| Crystal | Symmetry | Case | Method | Length of the defect's H-O bond [Å] | d(H···O) from the defect H to the closest acceptor it faces [Å] | net μ_spin [μB] |
|---|---|---|---|---|---|---|
| O4SiZr | I4_1/amd | H_i-V_Si, charge state -3, C1 symmetry, close to Cs | r2SCAN meta-GGA | 0.980 | 2.033 | 0 |